Ba3BeO4 (barium beryllium oxide) (#167), (0001) slab / HSE06, as a correction to r²SCAN+rVV10 (remark: about 1.1 eV less on a face of like energy) / ionisation energy by HSE06: 4.17 eV / electron affinity by HSE06: -0.09 eV